DFT results

- gaseous FeBr2(CO)4⁺, doublet, cation of: dibromotetracarbonyliron: ωB97X-D3(BJ) minimum Hirshfeld spin population on a single CO ligand 0.00, maximum Hirshfeld spin population on a single CO ligand 0.01
- aqueous cleavage of the Sb-O bond of Sb(OH)2-OSb(OH)2 (a cluster model of the native oxide of a III-V compound of Sb) by HF, 3 further explicit waters, etchant at 1 mol/L, associative path: ωB97M-V/C-PCM//B3LYP-D4 (remark: this method missed its lab check; in ωB97M-V/SMD it lies below a neighboring minimum, so is no barrier from that side) ΔG‡(TS1) relative to separated reactants (Sb–F formation + 2 H transfers, 25 °C) 25.0 kJ mol⁻¹
- hydrogen interstitial near the heterointerface of an amorphous Hf0.5Zr0.5O2 film on amorphous SiO2, 4.5 Å into the amorphous Hf0.5Zr0.5O2 from interface 1, bonded to 1 O at charge +2, bonded to 1 Hf + 1 Zr at charge -2: DFT (r2SCAN) (remark: one site in one model; its depth differs with its charge; the same calculation in HSE06 missed its lab check) (+1/-1) charge transition level above the VBM of amorphous Hf0.5Zr0.5O2 3.12 eV
- zb-AlN:Sr,Sn with Sr on 4.17% and Sn on 4.17% of cation sites, stress-free, one quasi-random Al44Sr2Sn2N48 cell: DFT (LDA) (remark: not checked against measurements) cell parameter a 4.410 Å
- an N vacancy near the interface of Al2O3 on Al0.25Ga0.75N(0001), 6.1 Å into the Al0.25Ga0.75N from interface 2, the N face, (000-1), of Al0.25Ga0.75N against Al2O3, at a site bonded to 1 Al + 3 Ga: hybrid DFT (HSE06) (remark: one site in one model; a metastable level; this method missed its lab check) defect transition level above the valence band of Al0.25Ga0.75N for charge +3 → +2, without lattice relaxation after the transition 1.62 eV, relaxation energy after the vertical transition from charge +3 to +2 1.02 eV, defect transition level above the valence band of Al0.25Ga0.75N for charge +2 → +3, without lattice relaxation after the transition -0.34 eV, relaxation energy after the vertical transition from charge +2 to +3 0.94 eV, ΔQ between the relaxed geometries of charge states +3 and +2 3.7 amu^½ Å
- clean Cu(111) compared with amorphous SiO2 with an OH density of 4.1 nm⁻², initial uptake of tetrakis(dimethylamido)hafnium after the inhibitor 2,2,6,6-tetramethyl-3,5-heptanedione (enol) (100 Pa; a layer with a one-molecule gap in each cell wherever it stays), precursor at 10 Pa: transition-state theory on r²SCAN+rVV10 (no better than guessing on published processes) (remark: this method missed its lab check on sticking probabilities; first steps on ideal surfaces, not a film's selectivity; one patch of a glass that a learned potential made; the limits are for a further step that takes 1 s or no time; the slab has a lower form; this approach missed its lab check on selectivity; uptake on Cu(111) may be too high; uptake on SiO2 is rough) lower bound on log10(r_uptake on Cu(111) / r_uptake on SiO2) at 350 °C -2.1, upper limit of log10 of the uptake rate on Cu(111) over that on SiO2 at 350 °C -0.4
- anion dissociation (WS3⁻ → WS2⁻ + S, gas phase): ωB97M-V//ωB97X-D3(BJ) (remark: not checked against measurements) energy change on dissociation at 0 K 5.82 eV
- amorphous InGaZnO_x (In/Ga/Zn molar ratio 1/2/1), Ga atom (bonded to 4 O; 3.97 Å from the defect) at interstitial H (charge +1; as a hydroxyl; nearest metals In at 2.7 Å, Ga at 2.9 Å, In at 2.9 Å, Ga at 3.2 Å and Ga at 3.3 Å): DFT (r2SCAN) (remark: not checked against measurements; a learned potential made the glass; includes a lasting rearrangement of the glass; without the cell's charged background, about 0.2 eV higher per unit of positive charge; with the core hole its sign may differ) initial-state ΔBE(Ga 1s) vs. the Ga mean in the defect-free film -0.13 eV, defect-induced initial-state shift in the Ga 1s binding energy of the same atom 0.00 eV
- reaction Si(OH)3-SiH3 + F⁻ (Si-Si cleavage, aqueous, Si cluster model), no further explicit waters, etchant at 1 mol/L, associative path: DLPNO-CCSD(T)/CBS//B3LYP-D4 plus ωB97M-V/SMD solvation (remark: this method missed its lab check; with so few waters the separated reactants lie too high, so the etchant seems too reactive) G(reactant complex) − G(separated reactants) at 25 °C -42.4 kJ mol⁻¹, Gibbs free energy change at 25 °C from the separated reactants to transition state 1 (Si-F bond-forming step) -21.6 kJ mol⁻¹, relative Gibbs energy of intermediate 1 (adduct, 25 °C, separated reactants = 0) -51.6 kJ mol⁻¹, G_rel of the second TS (Si–Si bond rupture, 25 °C, zero at the isolated reactants) -41.7 kJ mol⁻¹, free energy of intermediate 2, with the bond cleaved and a new group on the centre, relative to the isolated reactants at 25 °C -55.9 kJ mol⁻¹, free energy of the H-transfer transition state TS3 relative to the isolated reactants at 25 °C -53.0 kJ mol⁻¹
- gaseous LaOCl, name: chlorooxolanthanum: binary-encounter-Bethe (BEB) theory on Hartree-Fock orbitals with an ωB97M-V threshold (remark: not checked against measurements; Hartree-Fock's electronic state may differ from DFT's) total ionization cross section at an incident electron energy of 10 eV 0.109 Å², total ionization cross section at an incident electron energy of 12 eV 0.785 Å², total ionization cross section at an incident electron energy of 15 eV 2.62 Å², total ionization cross section at an incident electron energy of 20 eV 5.02 Å², total ionization cross section at an incident electron energy of 30 eV 7.82 Å², total ionization cross section at an incident electron energy of 50 eV 10.2 Å²
- the gas-phase reaction Sn(tBu)4 → Sn(tBu)3 + tBu: a collision-limit estimate on r²SCAN-D4//PBE0-D3(BJ) (remark: not checked against measurements) log10 k∞ (s⁻¹), upper bound, 200 °C -0.2, log10 k∞ (s⁻¹), upper bound, 300 °C 3.6, log10 k∞ (s⁻¹), upper bound, 400 °C 6.2
- freestanding HfO2 membrane with (111) faces and 2 cation layers, derived from the monoclinic P21/c polymorph, with 4 × (O replaced by 2 F) on each face per 49 Å² cell: r²SCAN+rVV10 (remark: not checked against measurements; it may have no barrier to the lower form; only metastable; the k-mesh can miss a band edge) χ (bulk CBM, two-surface average) 5.59 eV
- Si–Si bond cleavage by aqueous OH⁻ at the (100)-like Si(OH)2-Si edge site of the H-terminated Si10 cage cluster, 3 further explicit waters, etchant at 1 mol/L, associative path: ωB97M-V/SMD//B3LYP-D4 (remark: this method missed its lab check) G(reactant complex) − G(separated reactants) at 25 °C -23.7 kJ mol⁻¹, Gibbs free energy change at 25 °C from the separated reactants to transition state 1 (Si-O bond-forming step) 37.4 kJ mol⁻¹, relative Gibbs energy of intermediate 1 (adduct, 25 °C, separated reactants = 0) -0.3 kJ mol⁻¹, free energy of intermediate 2, with the bond cleaved and a new group on the centre, relative to the isolated reactants at 25 °C -42.0 kJ mol⁻¹, free energy of the H-transfer transition state TS3 relative to the isolated reactants at 25 °C -24.9 kJ mol⁻¹, relative Gibbs energy of the post-reaction complex (25 °C, separated reactants as zero) -108.8 kJ mol⁻¹
- pristine Pt(111), reaction Ru(tmm)(CO)3 → Ru(tmm)(CO)2* + CO* (Ru(tmm)(CO)3 = tricarbonyl(trimethylenemethane)ruthenium) at a full inhibitor layer of bis(dimethylamino)dimethylsilane (bound by SiMe2(NMe2)2 → SiC6H17N2* + ½ H2; 1.2 per nm²), 1.67 nm² cell, gas at 10 Pa: transition-state theory on r²SCAN+rVV10 (remark: not checked against measurements; with estimated vibrations) Arrhenius activation energy at 250 °C, relative to the adsorbed state 0.05 eV, log10 of the frequency factor for reaction of the adsorbed molecule in s⁻¹ at 250 °C 13.1, log10 of the surface reaction rate constant relative to the adsorbed state, k in s⁻¹, T = 250 °C 12.6, log10 of the reverse rate constant in s⁻¹ at 250 °C 3.1, log10 γ (γ = reaction probability per collision) at 250 °C 0.0
- Ge–Ge bond scission in Ge(GeH3)(OH)2-GeH3 (Ge cluster model) by aqueous OH⁻ in the presence of N(CH3)4⁺, 3 further explicit waters, etchant at 1 mol/L, its parts already together, associative path: B3LYP-D4/C-PCM (remark: this method missed its lab check; ωB97M-V's barriers for Ge and SiGe are far above those from measured etch rates) Gibbs free energy increase at 25 °C between the two points that define the ωB97M-V barrier 69.4 kJ mol⁻¹
- surface reaction SiF3CH3_ads → SiF2CH3_ads + F_ads on NiSi(111), Ni/Si termination: RPBE//rev-vdW-DF2 apparent activation barrier, referenced to the gas-phase reactant 1.21 eV
- Si(111) with a full layer of F, one on each top Si atom, etch step (*Si)3Si• + CHF3(g) → (*Si)3SiF + CHF2(g) (the dangling bond taking F from CHF3), 1.15 nm² cell: transition-state theory on r²SCAN+rVV10 (remark: this method missed its lab check on barriers; semilocal DFT tends to lower or remove radicals' barriers) log10 of the reaction rate per free site (s⁻¹) from the gas at 1 Torr and 25 °C -8.9, log10 of the reaction rate per free site (s⁻¹) from the gas at 1 Torr and 250 °C -3.8, log10 of the reaction rate per free site (s⁻¹) from the gas at 1 Torr and 600 °C -0.8, log10 of the first-order rate constant in s⁻¹ for reaction of the adsorbed reactant at 25 °C -1.8, log10 of the first-order rate constant in s⁻¹ for reaction of the adsorbed reactant at 250 °C 4.5
- cyclo-CH2CH2CH2CHCH adsorbed on Rh(211): r²SCAN+rVV10//rev-vdW-DF2 (remark: the same calculation in rev-vdW-DF2 missed its lab check on binding energies; the slab's lower magnetic state isn't used) ΔG_ads (harmonic approximation, 200 °C, 10 Pa) -0.90 eV, ΔG_ads (harmonic approximation, 300 °C, 10 Pa) -0.64 eV, ΔG_ads (harmonic approximation, 400 °C, 10 Pa) -0.37 eV
- CH3N/Mo(110) adsorption system: rev-vdW-DF2 (remark: this method missed its lab check) ΔE_form with CH4, NH3 and H2 gases as the energy reference -0.68 eV
- bare Ru(0001) surface, surface Ru atom (bonded to H and 9 Ru; level with the adsorbate-free surface's top heavy atom; one of 2 alike) beside reacted MeSH (split into CH3S (on Ru) and H (on Ru)), coverage 0.99 per nm²: RPBE ΔSCF on r²SCAN+rVV10 geometries (remark: its lab check passed, but had no case like this; other products may be lower) binding energy of the Ru 3d5/2 photoemission line (zero at the Fermi level, calibrated using one measured line) 279.69 eV, XPS chemical shift of Ru 3d5/2 from the substrate component -0.31 eV
- ZnO, N_O–Li_i complex, charge 0, atom: Zn with 3 O at 1.94 to 2.04 Å, 1 N at 1.96 Å and 1 Li at 2.40 Å, 2.0 Å from the defect: DFT (r2SCAN) ground-state Bader charge of Zn 1.18 e, defect-induced change in the Bader charge on zinc -0.09 e
- CuCl2 (001) surface, reaction Cu* + 2 Cl* + C2H6(g) → Cu vacancy + CuCl(C2H5)(g) + HCl(g) at a top Cu atom (originally bonded to 4 Cl), 1.67 nm² cell: HSE06-D3(BJ)//r²SCAN+rVV10 (remark: r2SCAN+rVV10 missed its lab check on which materials etch; a lower magnetic state may exist; its electronic state is in doubt) overall ΔE per removed atom 5.06 eV
- amorphous InGaZnO_x (In/Ga/Zn molar ratio 3/1/1), O atom (bonded to 3 In and 1 Ga; to 3 In and 1 Zn without the defect; 3.85 Å from the defect) at an O vacancy holding one H (charge +1; as H on metal; the missing O was bonded to 1 In and 3 Zn; nearest metals Zn at 2.0 Å, Zn at 2.1 Å, Zn at 2.4 Å, In at 2.5 Å and In at 3.0 Å): DFT (r2SCAN) (remark: such values missed their lab check; a learned potential made the glass) C_Q(¹⁷O) -1.38 MHz, EFG asymmetry parameter η 0.89
- CH3CHCH* → CH3CCH* + H* on the Mo/N-terminated β-Mo2N(001) surface: harmonic transition-state theory on rev-vdW-DF2 (remark: this method missed its lab check on barriers) log10 kf(200 °C) in s⁻¹ 10.7, log10 kf(300 °C) in s⁻¹ 11.1, log10 kf(400 °C) in s⁻¹ 11.5, log10 of the backward rate constant in site⁻¹ s⁻¹ at 300 °C and unit coverages 8.5